First-principles data

[harmonic transition-state theory on RPBE//rev-vdW-DF2] reaction NH3* → NH2* + H* on Ru(0001) precovered with 0.6 cymene per nm², 1.59 nm² cell, cymene: p-cymene (remark: any barrier to entering the layer is left out): log10 of the reactive sticking probability at 300 °C, assuming no blocking by the layer = -8.7
[harmonic transition-state theory on r2SCAN+rVV10//rev-vdW-DF2] reaction Mo(PhEt)2* → Mo(cyclo[C(CHCH3)CHCHCHCHCH])(PhEt)* + H* on Mo(110) precovered with 4.6 H per nm², 1.75 nm² cell, PhEt: ethylbenzene (remark: the same calculation in rev-vdW-DF2 missed its lab check on clean surfaces' barriers; any barrier to entering the layer is left out; may be too fast, as any rise to the separated fragments isn't counted): log10 of the reactive sticking probability at 300 °C, assuming no blocking by the layer = 0.0